Compound & Case & Functional & Remark & Fermi-surface band velocity as a fraction of the undoped band's, corrected for folding by the dopant superlattice & Fermi-surface spectral weight of the unfolded band [%] & Cl-derived fraction of the band at the Fermi level E$_{F}$ [%] & pre-doping band weight on the replaced atom at E$_{F}$ [%] \\
\hline
anatase TiO$_{2}$:Cl (I41/amd) with Cl_O on 3.12% of O sites, 1.8×10²¹ cm⁻³ & supercell with periodic neutral dopants, lattice constants from r2SCAN for the undoped host, m site, no spin-orbit & r²SCAN & not checked against measurements & 0.82 & 86 & 0.3 & 0.1 \\